Simulation summary

With r²SCAN, we obtain for ZrMn$_2$ (space group #194) a largest atomic magnetic moment of 3.42 Bohr magnetons, a magnetization of 0.00 T, an abs(P(E$_F$)) of 0.00 % and a FM stabilisation energy against the most favourable competing order of -149 meV per magnetic atom.

Calculations on spinel ZnFe$_2$O$_4$ (space group #227) with r²SCAN+U with the gap of HSE06, with independent particles yield an extinction coefficient κ of the film at a wavelength of 248 nm of 0.78 and a film n at 248 nm of 2.58.

Calculations on SrSiO3 (space group Pm-3m) with r²SCAN yield an E$_f$ of -3.0 eV per atom. In the lab, SrSiO3 (C2/c) shows a formation enthalpy of -371.2 kcal/mol (single crystal, 298 K).

Calculations on CoSc$_7$Cl$_{12}$ (space group #148) with the Bethe-Salpeter equation (on r²SCAN's bands) yield a BSE-calculated electron–hole binding energy of the lowest-lying spin-singlet exciton of 0.328 eV, an exciton singlet–triplet splitting of 26.8 meV, a first bright exciton's oscillator strength in its most strongly absorbed polarisation of 1.9 per nm³, a first bright exciton's total oscillator strength of 0.62 per nm³, an E(first non-dark singlet) − E(S$_1$) of 28 meV and an energy separation from S$_1$ to the first bright excitonic state of 106 meV.

With r²SCAN, we obtain for Ho$_5$SiS$_5$ (space group #8) an E$_f$ of -2.1 eV per atom.

With r²SCAN, from the optical spectrum, we obtain for La3InC (space group Pm-3m) a ħω_p (Drude) of 2.10 eV.

Calculations on the (2 1 1) face of A15 Ta$_3$Sn with r²SCAN yield a workfunction of 4.0 eV.

Calculations on the (101) surface of LiLu4Ge4 (space group Pnma) with r²SCAN yield an E$_{surf}$ of 1.3 J/m².

With HSE06, we obtain for ordered ZnSnAs$_{0.5}$P$_{1.5}$ (space group #5) a minimum direct CB1–CB2 splitting near the CBM (HSE06, up to 5 eV) of 0.42 eV.

Calculations on Hf6CoAl2 (space group P-62m) with r²SCAN yield a bulk modulus B$_0$ of 124 GPa.

With Boltzmann equation in r²SCAN+U, we obtain for Zn$_3$CoFe$_8$O$_{16}$ (space group #115) (remark: without scattering by spins) a κ$_{lat}$ anisotropy ratio (max/min) at 300 K from BTE calculations using r2SCAN with a Hubbard U correction of 1.00, a minimum over directions of the lattice thermal conductivity κ$_l$ at 300 K from Boltzmann transport using r2SCAN with a Hubbard U correction of 19.70 W/(m K) and a κ$_l$,avg (300 K, phonon BTE, r2SCAN+U) of 19.75 W/(m K).

With anisotropic Eliashberg theory in r²SCAN, we obtain for TiV$_5$C$_6$ (space group #12) a superconducting transition temperature from anisotropic Eliashberg theory with the r2SCAN functional of 16.3 K.

Calculations on Hf$_3$CBi (space group #221) with r²SCAN+rVV10 yield a total magnetic moment per atom of 0.0 μ_B/atom.

With r²SCAN, we obtain for the (1 0 0) face of PtInGe (space group #216) an E$_{surf}$ of 1.0 J/m².

Calculations on pyrite-type MgSe$_2$ with strained cells' levels (r²SCAN, without spin-orbit coupling) yield a deformation potential constant E$_1$ for electrons of 0.4 eV.

With perturbation theory (r²SCAN), we obtain for AgCd2GaTe4 (space group I-42m) (temperature: 900, bands: hse06, carriers: holes, doping: 19) an AMSET input high-frequency relative permittivity of 8.5.